Calculated properties

layered hexagonal phase of Zn0.67Mg0.33O with a beryllium cation fraction of 8.33%, constrained to stay flat (fully relaxed Zn28Mg16Be4O48 supercell, one special quasi-random structure) was studied in r²SCAN (remark: the same calculation in HSE06 missed its lab check), where its computed band gap (counting any defect levels) equals 2.21 eV.

Within HSE06 on r2SCAN+rVV10 geometries, t-phase Hf0.5Zr0.5O2 (P42/nmc) with 12.5% Sc (cation-site basis) and 3.12% compensating O vacancies (O-site basis) (film constrained in plane to the (111) net of the polar phase, biaxially strained by -2%, own lowest-energy orientation, alloy modeled by one Hf14Zr14Sc4O62 SQS) (remark: not checked against measurements) is found to have a computed band gap (counting any defect levels) of 5.75 eV.